When nickel metaphosphate(11$\bar{1}$) surface [C2/c, no. 15] is calculated with r²SCAN+U, the surface energy is 0.8 J/m². We ran r²SCAN+U with the gap of HSE06, with independent particles on MoSi$_2$O$_6$ [C2/c, no. 15] and found that its film's extinction coefficient k at 193 nm is 0.42 and its film's refractive index n at 193 nm is 1.93.